Computed values

[r²SCAN-L] Ru3CoAl4 (Cmmm): electronic density of states near the Fermi level (within about 0.2 eV) = 0.703 states/eV per atom
[revTPSS] Pb3SiO (Pm-3m): electronic density of states near the Fermi level (within about 0.2 eV) = 0.224 states/eV per atom
[LDA] orthorhombic Pd4Cd3Ag2 (Immm, No. 71): electronic density of states near the Fermi level (within about 0.2 eV) = 0.324 states/eV per atom
[r2SCAN] monoclinic Mg2Pt2Ga3 (C2/m, No. 12): electronic density of states near the Fermi level (within about 0.2 eV) = 0.243 states/eV per atom